Computed values

r²SCAN on HSE06 geometries predicts that an As_N-Mn_Ga pair in wurtzite gallium nitride (charge 0, spin 2, about C3v symmetry, nucleus: Ga with 4 N at 1.92 to 1.99 Å, 2.8 Å from the atom with the most spin, mean of 3 alike) has a ⁶⁹Ga quadrupole coupling constant of 10.4 MHz and a Voronoi spin population of the atom of 0.003 electrons.